Simulation summary

## the aqueous cleavage of the Ge-Ge bond of Ge(OGeH3)2(GeH3)-GeH3 (a cluster model of germanium under its native oxide) by HF2⁻, 3 further explicit waters, etchant at 1 mol/L, direct path with no adduct
LC-ωPBE-D3(BJ)/SMD//B3LYP-D4 results
remark: this method missed its lab check
G_rel of the reactant complex (RC) at 25 °C, with the infinitely separated reactants set to zero: 24.3 kJ mol⁻¹
Gibbs energy of the first intermediate relative to the separated reactants, with the bond broken and a new group on the center, 25 °C: 125.1 kJ mol⁻¹
ΔG(TS2, Ge–F formation + H transfer) vs. separated reactants at 25 °C: 141.1 kJ mol⁻¹
ΔG(IM2) relative to isolated reactants (bond cleaved, new group on central atom, T = 25 °C): 131.0 kJ mol⁻¹
Gibbs free energy change from the separated reactants to the product complex at 25 °C: 4.9 kJ mol⁻¹